[r2SCAN+rVV10] Y2FeS5 in P2_1/c, monoclinic: highest magnetic moment on any atom = 3.51 Bohr magnetons, volume magnetization μ0M = 0.00 T, energy of the lowest non-ferromagnetic order relative to the ferromagnetic state = -221 meV per magnetic atom
[DFT-PBEsol] LiCa6Ni5N6 in P2/m, monoclinic: highest magnetic moment on any atom = 0.57 Bohr magnetons, volume magnetization μ0M = 0.00 T, spin polarization ratio at the Fermi energy (absolute value) = 0.00 %, energy of the lowest non-ferromagnetic order relative to the ferromagnetic state = -5 meV per magnetic atom
[HSEsol] AgCuFe2Se4 in I-4, tetragonal: highest magnetic moment on any atom = 3.68 Bohr magnetons, volume magnetization μ0M = 0.00 T
[DFT-r2SCAN] NbCoC in P4/mmm, tetragonal (remark: the magnetic order is undecided): highest magnetic moment on any atom = 1.45 Bohr magnetons, volume magnetization μ0M = 0.49 T, spin polarization ratio at the Fermi energy (absolute value) = 22 %, energy of the lowest non-ferromagnetic order relative to the ferromagnetic state = 3.4 meV per magnetic atom
[DFT-r2SCAN] Co2TiIn in P4/mmm: highest magnetic moment on any atom = 1.30 Bohr magnetons, volume magnetization μ0M = 0.00 T, spin polarization ratio at the Fermi energy (absolute value) = 0.00 %, energy of the lowest non-ferromagnetic order relative to the ferromagnetic state = -25 meV per magnetic atom
[DFT-r2SCAN] NiPt2Cd in P4/mmm, tetragonal (remark: the magnetic order is undecided): highest magnetic moment on any atom = 0.90 Bohr magnetons, volume magnetization μ0M = 0.23 T, spin polarization ratio at the Fermi energy (absolute value) = 46 %, energy of the lowest non-ferromagnetic order relative to the ferromagnetic state = 3 meV per magnetic atom
[r2SCAN+U] FeRhO3 in P6_3/mmc, hexagonal: highest magnetic moment on any atom = 3.71 Bohr magnetons, volume magnetization μ0M = 0.00 T, energy of the lowest non-ferromagnetic order relative to the ferromagnetic state = -264.3 meV per magnetic atom
[r2SCAN+U] hexagonal FeInO3: highest magnetic moment on any atom = 3.84 Bohr magnetons, volume magnetization μ0M = 0.00 T, energy of the lowest non-ferromagnetic order relative to the ferromagnetic state = -189.7 meV per magnetic atom
[DFT-r2SCAN] ThFe4Si in P3m1: highest magnetic moment on any atom = 2.59 Bohr magnetons, volume magnetization μ0M = 0.00 T, spin polarization ratio at the Fermi energy (absolute value) = 0.00 %, energy of the lowest non-ferromagnetic order relative to the ferromagnetic state = -34 meV per magnetic atom
[DFT-r2SCAN] Mn2Ni3Ga in P6_3/mmc, hexagonal: highest magnetic moment on any atom = 3.99 Bohr magnetons, volume magnetization μ0M = 0.00 T, spin polarization ratio at the Fermi energy (absolute value) = 0.00 %, energy of the lowest non-ferromagnetic order relative to the ferromagnetic state = -7 meV per magnetic atom
[DFT-r2SCAN] CaIr2O5 in P4/mmm: highest magnetic moment on any atom = 0.47 Bohr magnetons, volume magnetization μ0M = 0.00 T, spin polarization ratio at the Fermi energy (absolute value) = 0.00 %, energy of the lowest non-ferromagnetic order relative to the ferromagnetic state = -8 meV per magnetic atom
[DFT-r2SCAN] YIrO4 in Pc, monoclinic: highest magnetic moment on any atom = 0.68 Bohr magnetons, volume magnetization μ0M = 0.00 T, energy of the lowest non-ferromagnetic order relative to the ferromagnetic state = -27.1 meV per magnetic atom